[HSE06 on r2SCAN geometries] silver interstitial in amorphous Na₂Si₂O₅, EF = (E_VBM + E_CBM)/2 (remark: not checked against measurements; a learned potential made the glass): thermodynamically stable charge state = 1 e
[HSE06 on r2SCAN geometries] potassium interstitial in amorphous SrTiO₃, EF = (E_VBM + E_CBM)/2 (remark: not checked against measurements; a learned potential made the glass): thermodynamically stable charge state = 1 e
[HSE06 on r2SCAN geometries] Ge (space group Fd-3m), interstitial F at the 30° Shockley partial, Burgers vector 1/6⟨112⟩, line along ⟨110⟩, glide plane (111), core structure: glide set, with its core atoms paired along the line, one defect per 16.1 Å of line (remark: not checked against measurements; an electronic state is unsure): ground-state charge of the core-segregated defect with EF at the middle of the band gap = -1 e, lowest-formation-energy charge state in the bulk crystal, EF at midgap = -1 e, charge transition level ε(+1/-1) at the dislocation core, relative to the bulk VBM = 0.15 eV, ε(+1/-1) − E_VBM in the bulk = 0.14 eV
[r2SCAN+rVV10 on r2SCAN geometries] extra Zn atom in FSG dielectric (SiOF) (7% F), EF = (E_VBM + E_CBM)/2 (remark: not checked against measurements; the glass is a bond-switching model; no lower charge was tried): thermodynamically stable charge state = 0.00 e
[r2SCAN] borosilicate glass with 4 B per 15 Si and one extra Co atom, EF = (E_VBM + E_CBM)/2 (remark: not checked against measurements; the glass is a bond-switching model): thermodynamically stable charge state = 1 e
[HSE06 on r2SCAN geometries] extra Mo atom in FSG dielectric (SiOF) (7% F), EF = (E_VBM + E_CBM)/2 (remark: not checked against measurements; the glass is a bond-switching model): thermodynamically stable charge state = 1 e
[HSE06 on r2SCAN geometries] Li interstitial defect in hydrogenated amorphous silicon nitride with excess Si (SiN:H, 13 at.% H), EF = (E_VBM + E_CBM)/2 (remark: not checked against measurements; the glass is a bond-switching model): thermodynamically stable charge state = 1 e
[DD-PBE0 on r2SCAN geometries] molybdenum interstitial in amorphous GeSe₂, EF = (E_VBM + E_CBM)/2 (remark: not checked against measurements; a learned potential made the glass; no lower charge was tried; the guest binds to a flaw of the glass in some cells): thermodynamically stable charge state = 0.00 e
[r2SCAN] zinc interstitial in amorphous MgAl₂O₄, EF = (E_VBM + E_CBM)/2 (remark: not checked against measurements; a learned potential made the glass): thermodynamically stable charge state = 2 e
[PBEsol on r2SCAN geometries] indium interstitial in amorphous InGaZnO₄, EF = (E_VBM + E_CBM)/2 (remark: not checked against measurements; a learned potential made the glass): thermodynamically stable charge state = 3 e
[PBEsol on r2SCAN geometries] bismuth interstitial in amorphous Al₂O₃, EF = (E_VBM + E_CBM)/2 (remark: not checked against measurements; a learned potential made the glass): thermodynamically stable charge state = 1 e
[PBEsol on r2SCAN geometries] extra Na atom in FSG dielectric (SiOF) (7% F), EF = (E_VBM + E_CBM)/2 (remark: not checked against measurements; the glass is a bond-switching model): thermodynamically stable charge state = 1 e
[PBEsol on r2SCAN geometries] an extra Mo atom in amorphous Ta2O5, Fermi level at mid-gap (remark: not checked against measurements; a learned potential made the glass): thermodynamically stable charge state = 5 e
[DD-PBE0 on r2SCAN geometries] aluminum interstitial in amorphous MgAl₂O₄, EF = (E_VBM + E_CBM)/2 (remark: not checked against measurements; a learned potential made the glass): thermodynamically stable charge state = 3 e
[PBEsol on r2SCAN geometries] ruthenium interstitial in amorphous Al₃O₃N, EF = (E_VBM + E_CBM)/2 (remark: not checked against measurements; a learned potential made the glass): thermodynamically stable charge state = 1 e
[r2SCAN] lithium interstitial in amorphous La₂Si₂O₇, EF = (E_VBM + E_CBM)/2 (remark: not checked against measurements; a learned potential made the glass): thermodynamically stable charge state = 1 e
[PBEsol on r2SCAN geometries] an extra Cu atom in amorphous GeSe2, Fermi level at mid-gap (remark: not checked against measurements; a learned potential made the glass; no lower charge was tried; the guest binds to a flaw of the glass in some cells): thermodynamically stable charge state = -1 e
[HSE06 on r2SCAN geometries] extra K atom in phosphosilicate glass with one P to eight Si, EF = (E_VBM + E_CBM)/2 (remark: not checked against measurements; the glass is a bond-switching model): thermodynamically stable charge state = 1 e
[DD-PBE0 on r2SCAN geometries] one additional Al atom in a low-density amorphous SiO₂ network, EF = (E_VBM + E_CBM)/2 (remark: not checked against measurements; the glass is a bond-switching model; a higher charge may be more stable): thermodynamically stable charge state = 1 e
[PBEsol on r2SCAN geometries] an extra Bi atom in fluorosilicate glass (SiOF) with 7% F, Fermi level at mid-gap (remark: not checked against measurements; the glass is a bond-switching model): thermodynamically stable charge state = 1 e
[r2SCAN] interstitial Co atom in a-SiC:H with 42% H, EF = (E_VBM + E_CBM)/2 (remark: not checked against measurements; the glass is a bond-switching model): thermodynamically stable charge state = 0.00 e
[PBEsol on r2SCAN geometries] aluminum interstitial in amorphous HfO₂, EF = (E_VBM + E_CBM)/2 (remark: not checked against measurements; a learned potential made the glass): thermodynamically stable charge state = 3 e
[r2SCAN+rVV10 on r2SCAN geometries] molybdenum interstitial in amorphous HfAl₂O₅, EF = (E_VBM + E_CBM)/2 (remark: not checked against measurements; a learned potential made the glass; a higher charge may be more stable): thermodynamically stable charge state = 3 e
[HSE06 on r2SCAN geometries] an extra Cu atom in amorphous WO3, Fermi level at mid-gap (remark: not checked against measurements; a learned potential made the glass): thermodynamically stable charge state = 2 e